## TiNbN₂ in P6̄m2, hexagonal
MACE-MPA-0 (machine-learned potential) results
volume: 10.4 Å³ per atom

## NaNO₃ (sodium nitrate) in C2/c, monoclinic, germanium substitutional on nitrogen, 1 in every 6 substituted
DFT-PBE results
total spin moment m_s of the cell: 0.980 Bohr magnetons
maximum spin magnetic moment on a single atom: 0.132 Bohr magnetons

## ScAl₃N₄ in Pm3̄m, cubic
revPBE results
remark: doubtful: it includes the strain energy of another functional's geometry
ΔE_mix vs. Fm3̄m ScN and Fm3̄m AlN: 158.5 meV per atom

## corundum-type indium oxide, (101̄1)-oriented surface, t_film = 9.2 Å
DFT-PBE results
E_surf: 1.32 J m⁻²

## Ga2AlAs3 in P3m1, Ge substituting for As (next to 3 Al and 1 Ga), 1 in 12
DFT-PBEsol results
energy of substitution: 1.55 eV

## CrB-type nickel monoboride, copper substitutional on nickel, 1 in every 12 substituted
DFT-PBE results
density of states N(E) averaged over approximately E_F ± 0.4 eV: 0.323 states/eV per atom

## Ge₃Si₅ in Pm, monoclinic
DFT-PBE results
calculated widest band gap in the vicinity of the Fermi level: 0.417 eV
calculated energy of the lowest unoccupied state relative to the highest occupied state: 0.417 eV

## Ta₅Sb₃As in Cm, monoclinic
revPBE results
remark: doubtful: it includes the strain energy of another functional's geometry
formation energy from the elements: -0.14 eV atom⁻¹

## Hf₄CN₃ in I4/mmm, tetragonal, boron substitutional on nitrogen (site 2 of 2), 16.7% B doping
DFT (r2SCAN) results
unit cell dimension a: 4.585 Å
lattice parameter c: 9.144 Å
⟨d⟩ from the doped site to its 6 NNs: 2.293 Å
change in cell volume per atom: 2.470 %

## MgSnN₂ (magnesium tin nitride) in R3m, rhombohedral, (112̄0)-oriented surface, t_film = 6.8 Å
DFT-PBEsol results
VBM depth below vacuum: 5.12 eV

## ScCu₂InO₄ in P3̄m1, trigonal, (112̄0)-oriented surface, t_film = 8.1 Å
DFT (LDA) results
mean nearest-neighbour distance: 1.862 Å
film thickness (nucleus to nucleus): 6.534 Å
closest atom–atom distance: 1.785 Å

## WN (tungsten mononitride) in P6₃/mmc, hexagonal, (101̄0)-oriented surface, t_film = 7.3 Å
DFT-PBEsol results
mean nearest-neighbour distance: 2.122 Å
film thickness (nucleus to nucleus): 6.188 Å
closest atom–atom distance: 2.098 Å